Relaxed structures from a DFT study of interstitial Be at the Ga core of the 90° Shockley partial in GaAs (F-43m)

They can include metastable forms and reference structures, such as a clean host or a free molecule. Learned potentials proposed many of the starting structures, and made any amorphous part.

The defect in the dipole's cell (As288BeGa288, charge +2), relaxed in r2SCAN:
577
Lattice="19.6274 -19.6999 0.0151 21.968 19.6999 -0.0305 0 0 16.0337" pbc="T T T"
As 15.676 -13.529 0.011
Ga 17.995 -12.705 0.011
Ga 24.894 -12.665 0.01
As 10.98 -10.252 0.023
As 17.966 -10.245 0.011
As 24.875 -10.228 0.009
Ga 13.316 -9.429 0.01
Ga 20.285 -9.43 0.011
Ga 27.181 -9.439 0.007
As 20.325 -6.972 0.013
As 27.202 -6.994 0.012
Ga 29.505 -6.204 0.029
Ga 8.597 -6.115 0.013
Ga 15.706 -6.143 0.011
Ga 22.642 -6.15 0.011
As 36.226 -3.795 -0.01
As 8.512 -3.652 0.004
As 15.839 -3.685 0.011
As 22.768 -3.691 0.009
As 29.561 -3.748 0.019
Ga 3.817 -2.86 0.001
Ga 18.202 -2.869 0.014
Ga 25.09 -2.866 0.002
As 18.564 -0.427 0.019
Ga 20.88 0.427 -0.004
As 35.442 2.827 0.003
As 21.158 2.875 0.01
As 14.371 3.007 0.024
Ga 23.488 3.712 0.003
Ga 37.751 3.714 -0.016
Ga 16.657 3.761 0.02
As 30.603 6.104 0.033
As 16.723 6.192 0.024
As 23.591 6.166 0.005
Ga 12.144 6.997 0.005
Ga 19.018 6.999 0.01
Ga 25.92 6.979 0.006
Ga 32.938 6.958 0
As 12.137 9.42 0.004
As 19.03 9.443 0.011
As 25.952 9.441 0
Ga 14.435 10.21 0.039
Ga 21.328 10.27 -0.001
Ga 28.276 10.263 0.01
As 21.286 12.725 -0.009
As 28.25 12.731 -0.009
Ga 16.689 13.465 -0.004
Ga 23.589 13.55 -0.015
Ga 18.846 16.799 -0.023
Ga 30.589 3.618 0.088
As 14.405 12.645 0.077
Ga 31.87 -3.019 0.22
Ga 13.901 0.625 0.31
As 32.425 -0.629 0.725
Ga 11.675 0.597 1.419
As 34.717 -0.619 1.738
As 12.254 -3.58 1.885
Ga 24.35 0.426 1.939
Ga 39.278 0.434 1.948
As 10.988 2.927 1.944
As 21.974 19.279 1.938
As 16.977 -16.814 2.004
Ga 19.278 -15.981 2.004
As 19.165 -13.529 2.009
As 26.041 -13.496 1.993
Ga 14.469 -12.746 2.019
Ga 21.467 -12.709 2.007
As 14.467 -10.266 2.02
As 21.436 -10.255 2.011
As 28.309 -10.264 2.006
Ga 30.614 -9.503 2.017
Ga 9.817 -9.39 2.03
Ga 16.8 -9.434 2.019
Ga 23.735 -9.426 2.015
As 30.605 -7.08 2.019
As 16.844 -6.966 2.027
As 23.767 -6.976 2.015
As 9.83 -6.895 2.014
Ga 19.181 -6.154 2.021
Ga 26.075 -6.178 2.014
Ga 12.182 -6.063 1.962
As 5.025 -3.667 2.017
As 19.316 -3.694 2.027
As 26.168 -3.722 2.009
Ga 35.102 -3.037 2.009
Ga 21.654 -2.856 2.011
Ga 28.472 -2.936 2.021
Ga 7.344 -2.793 2.04
Ga 14.696 -2.813 1.996
As 28.792 -0.479 1.955
As 22 -0.411 1.989
Ga 4.636 0.43 2.015
Ga 17.532 0.418 2.043
As 4.234 2.877 1.989
As 17.732 2.873 2.02
As 24.65 2.874 1.995
Ga 34.152 3.574 2.007
Ga 20.037 3.706 2.016
Ga 27.02 3.671 2.003
Ga 6.481 3.769 1.96
Ga 13.224 3.835 1.996
As 27.094 6.141 2.004
As 34.099 6.075 1.995
As 13.28 6.248 2.022
As 20.139 6.159 2.014
Ga 29.44 6.944 2.042
Ga 8.702 7.007 1.97
Ga 15.586 6.995 2.025
Ga 22.447 6.992 2.01
As 15.588 9.426 2.037
As 22.477 9.449 2.005
As 29.465 9.433 2.014
Ga 17.878 10.246 2.015
Ga 24.791 10.274 2.003
As 17.835 12.691 2.011
As 24.763 12.735 1.993
Ga 20.119 13.528 1.996
Ga 27.079 13.57 1.997
As 20.006 15.981 1.979
Ga 22.285 16.821 1.969
Ga 32.89 -6.302 2.123
As 15.244 -0.404 2.069
As 7.019 -0.335 2.103
As 31.709 2.77 2.14
As 32.852 -3.873 2.244
Ga 31.035 0.394 2.458
As 11.811 -0.385 3.704
Ga 11.193 -2.77 3.938
As 38.067 -0.43 3.886
Ga 27.653 0.404 3.912
Ga 35.684 0.415 3.869
As 20.426 -16.821 4.006
Ga 22.711 -15.985 4.003
As 15.672 -13.54 4.017
As 22.61 -13.538 4.011
Ga 17.992 -12.714 4.012
Ga 24.897 -12.71 4.007
As 10.982 -10.261 4.027
As 17.968 -10.255 4.018
As 24.861 -10.269 4.015
Ga 27.16 -9.485 4.015
Ga 13.304 -9.392 4.015
Ga 20.286 -9.437 4.016
As 27.16 -7.053 4.019
As 20.327 -6.98 4.021
As 13.327 -6.901 4.001
Ga 29.467 -6.338 4.024
Ga 15.685 -6.118 4.03
Ga 22.64 -6.15 4.017
Ga 8.671 -6.006 4.021
As 29.46 -3.924 4.01
As 36.233 -3.769 4.031
As 15.794 -3.651 4.039
As 22.763 -3.696 4.015
As 8.698 -3.491 4.015
Ga 3.774 -2.878 4.002
Ga 18.179 -2.852 4.03
Ga 25.08 -2.878 4.01
As 3.423 -0.423 3.958
As 25.355 -0.425 3.985
Ga 1.107 0.425 3.963
Ga 14.104 0.413 4.049
Ga 20.915 0.426 4.025
As 28.155 2.828 4.03
As 14.304 2.879 3.979
As 21.173 2.877 4.012
As 35.411 2.858 3.993
As 7.573 3.013 3.987
Ga 16.603 3.696 4.017
Ga 23.504 3.707 4.003
Ga 37.747 3.702 3.973
Ga 9.861 3.807 3.954
As 16.693 6.145 4.025
As 9.853 6.231 3.97
As 23.605 6.168 4.007
Ga 32.94 6.944 4.009
Ga 12.14 7.029 4.016
Ga 18.994 6.968 4.016
Ga 25.935 6.989 4.005
As 12.131 9.45 4.023
As 19.016 9.417 4.014
As 25.973 9.459 4.002
Ga 14.442 10.199 4.047
Ga 21.314 10.253 4.009
Ga 28.303 10.299 4.009
As 21.271 12.707 4.001
As 28.306 12.786 3.995
Ga 16.688 13.482 4.022
Ga 23.571 13.531 3.993
As 23.449 15.986 3.978
Ga 18.846 16.818 3.974
As 18.576 -0.412 4.067
Ga 30.573 3.611 4.135
As 30.598 6.097 4.074
As 14.422 12.624 4.086
Ga 31.669 -3.048 4.249
Ga 8.017 0.617 4.194
As 31.156 -0.643 4.775
Ga 10.245 0.58 5.263
As 28.856 -0.626 5.77
As 34.779 -0.482 5.922
Ga 39.218 0.419 5.904
As 10.95 2.883 5.945
As 21.931 19.278 5.915
As 16.947 -16.824 6.009
Ga 19.254 -15.99 6.007
As 19.15 -13.536 6.018
As 26.032 -13.494 6.026
Ga 14.505 -12.698 6.023
Ga 21.455 -12.715 6.014
As 21.426 -10.262 6.022
As 28.31 -10.272 6.022
As 14.482 -10.228 6.018
Ga 30.61 -9.489 6.046
Ga 9.818 -9.398 6.029
Ga 16.814 -9.422 6.023
Ga 23.726 -9.436 6.015
As 16.854 -6.961 6.023
As 23.754 -6.99 6.022
As 9.828 -6.903 6.024
Ga 19.188 -6.151 6.025
Ga 26.062 -6.21 6.024
Ga 12.176 -6.063 6.026
As 26.131 -3.763 6.022
As 4.986 -3.705 6.001
As 19.322 -3.695 6.025
As 12.237 -3.568 6.033
Ga 28.428 -3.03 5.995
Ga 21.66 -2.86 6.022
Ga 35.077 -2.946 6.019
Ga 7.289 -2.824 5.982
As 6.704 -0.408 5.981
As 21.998 -0.415 6.034
Ga 4.423 0.422 5.997
Ga 24.318 0.439 6.01
As 4.206 2.882 5.997
As 17.723 2.875 6.022
As 24.629 2.883 6.018
Ga 13.237 3.733 5.975
Ga 20.041 3.698 6.015
Ga 26.985 3.699 6.008
Ga 34.233 3.69 6.037
Ga 6.457 3.773 5.994
As 13.261 6.171 6.003
As 20.135 6.154 6.019
As 27.082 6.159 6.017
As 34.154 6.154 6.012
Ga 8.702 6.992 5.986
Ga 15.565 6.965 6.026
Ga 22.447 6.98 6.011
As 15.575 9.402 6.048
As 22.472 9.436 6.011
As 29.458 9.448 6.022
Ga 17.871 10.221 6.018
Ga 24.787 10.255 6.006
As 17.835 12.664 6.014
As 24.747 12.714 5.996
Ga 20.112 13.525 6.001
Ga 27.061 13.539 5.99
As 19.993 15.982 5.984
Ga 22.271 16.821 5.976
As 30.604 -7.061 6.052
Ga 32.899 -6.295 6.101
Ga 14.661 -2.812 6.069
As 15.058 -0.366 6.134
Ga 17.426 0.427 6.061
Ga 29.425 6.97 6.05
As 32.867 -3.862 6.178
As 31.91 2.822 6.154
Ga 32.553 0.44 6.461
As 10.037 -0.466 7.59
Ga 10.815 -2.83 7.948
As 25.516 -0.424 7.949
Ga 27.908 0.417 7.904
Ga 35.926 0.389 7.881
Ga 9.804 3.754 7.911
As 20.406 -16.823 8.012
Ga 22.689 -15.982 8.007
As 15.676 -13.53 8.028
As 22.607 -13.53 8.018
Ga 17.995 -12.707 8.028
Ga 24.883 -12.662 8.009
As 10.981 -10.251 8.039
As 17.967 -10.247 8.031
As 24.872 -10.226 8.022
Ga 13.31 -9.41 8.029
Ga 20.285 -9.431 8.028
Ga 27.182 -9.448 8.024
As 20.325 -6.973 8.033
As 27.203 -7.001 8.031
As 13.349 -6.928 8.018
Ga 29.505 -6.206 8.046
Ga 8.587 -6.138 8.026
Ga 15.703 -6.143 8.033
Ga 22.642 -6.15 8.029
As 36.223 -3.8 8.007
As 8.486 -3.674 8.011
As 15.835 -3.682 8.038
As 22.769 -3.691 8.029
As 29.563 -3.749 8.037
Ga 3.779 -2.882 8.009
Ga 18.201 -2.867 8.035
Ga 25.09 -2.865 8.02
As 3.341 -0.437 7.99
As 18.55 -0.422 8.043
As 38.221 -0.439 7.955
Ga 1.027 0.415 7.984
Ga 7.756 0.428 7.98
Ga 20.874 0.427 8.022
As 35.441 2.825 8.02
As 7.569 2.892 7.99
As 21.154 2.874 8.026
As 28.191 2.856 7.989
As 14.409 3.063 8.015
Ga 23.487 3.71 8.02
Ga 37.749 3.712 8.001
Ga 16.706 3.789 8.032
As 30.604 6.105 8.049
As 9.844 6.181 7.993
As 16.727 6.21 8.034
As 23.589 6.163 8.022
Ga 12.142 6.968 8.008
Ga 19.025 7.004 8.026
Ga 25.919 6.974 8.023
Ga 32.94 6.957 8.017
As 12.132 9.397 8.021
As 19.027 9.444 8.027
As 25.948 9.434 8.017
Ga 21.324 10.264 8.015
Ga 28.273 10.252 8.026
As 21.273 12.716 8.008
As 28.239 12.718 8.006
Ga 16.685 13.459 8.013
Ga 23.573 13.534 8
As 23.45 15.987 7.985
Ga 18.843 16.796 7.994
Ga 30.591 3.619 8.105
Ga 14.429 10.199 8.054
As 14.401 12.636 8.094
Ga 31.872 -3.02 8.237
Ga 14.148 0.67 8.152
Ga 11.769 0.806 8.576
As 32.43 -0.63 8.742
As 34.722 -0.621 9.757
As 12.218 -3.53 9.935
As 10.96 2.888 9.933
As 16.972 -16.817 10.024
Ga 19.271 -15.982 10.024
As 19.162 -13.53 10.028
As 26.02 -13.482 10.003
Ga 14.469 -12.744 10.035
Ga 21.464 -12.708 10.025
As 14.466 -10.26 10.033
As 21.435 -10.255 10.029
As 28.309 -10.279 10.025
Ga 30.614 -9.514 10.031
Ga 9.818 -9.397 10.047
Ga 16.8 -9.433 10.038
Ga 23.734 -9.428 10.031
As 30.605 -7.089 10.035
As 16.842 -6.963 10.048
As 23.768 -6.978 10.032
As 9.826 -6.9 10.028
Ga 19.18 -6.152 10.039
Ga 26.075 -6.178 10.029
Ga 12.169 -6.04 9.991
As 4.985 -3.7 10.029
As 19.313 -3.692 10.048
As 26.17 -3.722 10.024
Ga 35.103 -3.04 10.027
Ga 21.652 -2.857 10.03
Ga 28.473 -2.936 10.037
Ga 7.296 -2.844 10.041
Ga 14.671 -2.817 10.014
As 28.795 -0.479 9.972
As 6.746 -0.416 9.998
As 21.987 -0.41 10.016
Ga 4.437 0.419 9.98
Ga 24.342 0.427 9.96
Ga 39.261 0.43 9.982
As 4.198 2.879 9.995
As 17.729 2.875 10.042
As 24.647 2.873 10.013
Ga 34.153 3.574 10.025
Ga 20.04 3.703 10.036
Ga 27.018 3.67 10.021
Ga 6.436 3.794 9.96
Ga 13.276 3.777 10.045
As 27.093 6.139 10.022
As 34.1 6.075 10.013
As 13.257 6.202 10.038
As 20.135 6.156 10.031
Ga 8.692 6.988 9.988
Ga 15.574 6.97 10.044
Ga 22.444 6.985 10.027
As 22.47 9.441 10.023
As 29.463 9.431 10.031
Ga 17.869 10.233 10.033
Ga 24.784 10.261 10.019
As 17.826 12.681 10.029
As 24.746 12.719 10.009
Ga 20.112 13.519 10.015
Ga 27.06 13.543 10.012
As 19.996 15.973 9.999
Ga 22.273 16.815 9.991
As 21.949 19.274 9.987
Ga 32.889 -6.308 10.14
As 15.167 -0.389 10.084
Ga 17.492 0.421 10.061
Ga 29.44 6.942 10.06
As 15.574 9.406 10.054
As 31.71 2.771 10.157
As 32.853 -3.877 10.261
Ga 31.038 0.395 10.474
Ga 10.115 0.785 11.099
As 38.067 -0.432 11.924
Ga 27.653 0.404 11.926
Ga 35.684 0.414 11.894
Ga 7.816 0.657 11.889
As 20.425 -16.822 12.027
Ga 22.708 -15.984 12.027
As 15.673 -13.541 12.033
As 22.607 -13.538 12.031
Ga 17.993 -12.715 12.031
Ga 24.89 -12.707 12.032
As 10.981 -10.262 12.045
As 17.969 -10.257 12.035
As 24.859 -10.267 12.033
Ga 27.158 -9.484 12.028
Ga 13.304 -9.391 12.028
Ga 20.286 -9.438 12.034
As 27.16 -7.052 12.033
As 20.328 -6.981 12.037
As 13.323 -6.898 12.018
Ga 29.468 -6.338 12.038
Ga 22.641 -6.152 12.034
Ga 15.68 -6.108 12.046
Ga 8.664 -6.027 12.034
As 29.461 -3.924 12.025
As 22.765 -3.698 12.031
As 8.672 -3.508 12.023
Ga 3.772 -2.88 12.027
Ga 25.08 -2.878 12.025
Ga 11.146 -2.817 12.037
Ga 18.169 -2.847 12.045
As 3.421 -0.424 12.019
As 25.356 -0.426 11.999
Ga 1.103 0.423 12.009
Ga 20.879 0.426 12.044
As 28.155 2.827 12.047
As 14.315 2.899 12.049
As 21.166 2.874 12.035
As 35.412 2.857 12.013
As 7.517 3.064 12.001
Ga 16.624 3.704 12.049
Ga 23.5 3.704 12.022
Ga 37.748 3.701 11.992
As 16.692 6.149 12.047
As 9.857 6.231 12.002
As 23.602 6.165 12.025
Ga 32.941 6.943 12.026
Ga 12.152 7.018 12.044
Ga 18.996 6.97 12.035
Ga 25.932 6.986 12.023
As 12.13 9.439 12.038
As 19.014 9.417 12.033
As 25.97 9.456 12.02
Ga 21.313 10.252 12.027
Ga 28.3 10.293 12.028
As 21.27 12.706 12.019
As 28.298 12.78 12.011
Ga 16.687 13.479 12.041
Ga 23.57 13.53 12.012
As 23.448 15.985 11.997
Ga 18.846 16.817 11.996
As 36.233 -3.772 12.051
As 15.78 -3.634 12.06
As 18.52 -0.403 12.099
Ga 14.124 0.456 12.105
Ga 9.818 3.817 12.08
As 30.598 6.097 12.092
Ga 14.441 10.192 12.067
As 14.421 12.619 12.103
As 11.825 -0.425 12.182
Ga 30.573 3.611 12.152
Ga 31.67 -3.048 12.265
As 31.156 -0.643 12.79
As 28.856 -0.627 13.784
As 34.773 -0.482 13.942
Ga 39.235 0.422 13.938
As 16.954 -16.822 14.03
Ga 19.263 -15.991 14.031
As 19.154 -13.537 14.038
As 26.037 -13.481 14.049
Ga 14.506 -12.701 14.037
Ga 21.459 -12.717 14.039
As 21.427 -10.264 14.041
As 28.311 -10.259 14.035
As 14.483 -10.233 14.029
Ga 9.815 -9.4 14.048
Ga 16.813 -9.421 14.036
Ga 23.727 -9.438 14.037
As 16.854 -6.959 14.034
As 23.755 -6.992 14.039
As 9.824 -6.906 14.044
Ga 19.189 -6.15 14.038
Ga 26.061 -6.209 14.039
As 26.13 -3.763 14.037
As 5.013 -3.679 14.02
As 19.32 -3.694 14.036
Ga 28.428 -3.031 14.01
Ga 21.658 -2.862 14.035
Ga 35.076 -2.945 14.037
Ga 7.328 -2.81 14.004
As 6.935 -0.353 13.954
As 21.992 -0.416 14.039
Ga 4.579 0.428 13.988
Ga 24.314 0.438 14.02
Be 11.022 0.611 13.994
As 10.959 2.83 14
As 4.222 2.879 14.014
As 24.629 2.882 14.034
Ga 13.222 3.746 14.047
Ga 20.035 3.696 14.038
Ga 26.984 3.698 14.024
As 13.263 6.179 14.037
As 20.134 6.153 14.038
As 27.081 6.158 14.035
As 34.153 6.154 14.029
Ga 8.704 7.009 14.024
Ga 22.446 6.982 14.029
As 22.476 9.441 14.028
As 29.456 9.447 14.04
Ga 17.873 10.223 14.038
Ga 24.792 10.264 14.024
As 17.839 12.667 14.033
As 24.759 12.726 14.014
Ga 20.116 13.529 14.021
Ga 27.075 13.558 14.011
As 20.002 15.986 14.004
Ga 22.282 16.825 14.001
As 21.958 19.282 13.969
Ga 30.613 -9.484 14.061
As 30.604 -7.057 14.065
Ga 32.899 -6.293 14.118
Ga 12.179 -6.09 14.057
As 12.242 -3.612 14.085
Ga 14.649 -2.784 14.092
Ga 17.362 0.422 14.117
As 17.717 2.867 14.055
Ga 34.233 3.691 14.055
Ga 6.458 3.789 14.067
Ga 15.569 6.965 14.056
Ga 29.423 6.969 14.068
As 15.577 9.403 14.068
As 32.866 -3.861 14.195
As 14.971 -0.329 14.247
As 31.909 2.823 14.171
Ga 32.549 0.441 14.478
As 10.251 -0.385 15.776
Ga 27.908 0.415 15.919
Ga 35.923 0.392 15.897
As 20.429 -16.823 16.032
Ga 22.714 -15.991 16.037
As 22.619 -13.536 16.038
As 13.362 -6.96 16.033
Ga 10.832 -2.784 15.979
As 3.507 -0.402 16.025
As 25.516 -0.425 15.959
As 38.217 -0.437 15.973
Ga 1.137 0.422 16.006
Ga 7.961 0.453 16.027
As 7.636 2.912 16.016
As 28.191 2.855 16.005
Ga 9.89 3.775 15.991
As 9.853 6.203 16.007
As 23.48 16.007 16.003
